{"formula": "a-Si0.94Zr0.06O1.263N0.491", "xc": "r²SCAN+rVV10", "remark": "a learned potential made the glass", "density [g/cm³]": 2.689, "Young's modulus [GPa]": 109, "mean coordination of the cations": 4.05, "mean bond length [Å]": 1.693, "formation energy [eV/atom]": -2.37}
{"formula": "amorphous 23.5In2O3–40.7SnO2–18.5MgO–17.3ZnO (mol%)", "xc": "r²SCAN+rVV10", "remark": "a learned potential made the glass", "density [g/cm³]": 6.210, "Young's modulus [GPa]": 117, "mean coordination of the cations": 5.41, "mean bond length [Å]": 2.092, "formation energy [eV/atom]": -1.89}